DFT results

tetragonal barium imide (BaNH) [I4mm]; HSE06; calculated minimum direct band gap: 2.69 eV
tetragonal F5OV2 [P4cc]; r²SCAN+rVV10; crystallographic density Dx: 3.34 g/cm^3; E_hull (compound itself excluded from the hull): 40 meV per atom; E_coh: 5.28 eV atom⁻¹
orthorhombic potassium trisulfide (K2S3) [Cmc21]; HSEsol; calculated minimum direct band gap: 2.41 eV; crystallographic density Dx: 2.20 g/cm^3; E_hull (compound itself excluded from the hull): -22 meV per atom; vs measured: density 2.102 g/cm³
orthorhombic Mg2MnN3 [Cmc21]; PBE; calculated minimum direct band gap: 0.18 eV
hexagonal Be5ZnZr3 [P-6m2]; r2SCAN; calculated band gap: 0.00 eV
rhombohedral Ba7CaFeY [R-3m]; r2SCAN; V/N: 54.3 Å³ per atom
rhombohedral GaMgSbTe [R3m]; r²SCAN+rVV10; net magnetic moment μ: 0.00 μB/atom
tetragonal sodium tetrathiostannate (Na4SnS4) [P-421c]; r2SCAN; V/N: 23.7 Å³ per atom
tetragonal Mn4Ni2PdRh [I4/mmm]; r2SCAN; crystallographic density Dx: 8.64 g/cm^3; E_hull (compound itself excluded from the hull): 28 meV per atom; E_coh: 4.34 eV atom⁻¹; DOS at the Fermi level: 0.54 per eV per atom
orthorhombic CaNiSi2 [Cmcm]; PBE; formation energy: -0.55 eV atom⁻¹
trigonal AsO6SbTl2 [P-31c]; r²SCAN+rVV10; K0: 43 GPa
rhombohedral B2Mg3O2 [R-3m]; PBE; formation energy: -1.54 eV atom⁻¹
rhombohedral CdLi3Nb2O4 [R-3m]; r2SCAN; calculated band gap: 0.00 eV
orthorhombic BeCaH4O4 [Fdd2]; the learned potential PET-MAD, at its own relaxed structure and not DFT's; volume V from ML-potential-only geometry optimization: 8.34 Å³ per atom; MLIP formation energy of the MLIP-relaxed structure: -1.876 eV atom⁻¹; MLIP hull distance at the MLIP-optimized geometry: 50 meV per atom
tetragonal As2Mn3 [P-4m2]; r2SCAN; V/N: 17.5 Å³ per atom
hexagonal Br2FLa [P63/mmc]; diffusion Monte Carlo on cohesion (with LDA's fixed nodes); DMC atomization energy per atom: 4.92 eV atom⁻¹
alpha-aluminum fluoride [R-3c]; r2SCAN; formation energy: -3.87 eV atom⁻¹; vs measured: formation enthalpy -1510 kJ/mol (trigonal, 298.15 K)
monoclinic S13Sn3 [Cm]; r²SCAN+rVV10; calculated minimum direct band gap: 1.01 eV
orthorhombic OTeZr [Cmcm]; r²SCAN+rVV10; formation energy: -2.39 eV atom⁻¹
hexagonal CK2Mn3O11V2 [P63/m]; r²SCAN+U (remark: the magnetic order is undecided); net magnetic moment μ: 0.00 μB/atom
cubic NbTe4Tl3 [I-43m]; G0W0 with the Wannier-Mott model (from r²SCAN); energy of the lowest-lying direct excitonic state at the G₀W₀+BSE level: 2.05 eV
monoclinic Mn3Ni2O6 [C2]; r²SCAN+U; crystallographic density Dx: 5.40 g/cm^3; E_hull (compound itself excluded from the hull): 53 meV per atom
tetragonal Cs2H6MgNi [I4/mmm]; r²SCAN+rVV10; V/N: 13.9 Å³ per atom
cubic CrHg2O4 [Fd-3m]; r²SCAN+U; formation energy: -1.01 eV atom⁻¹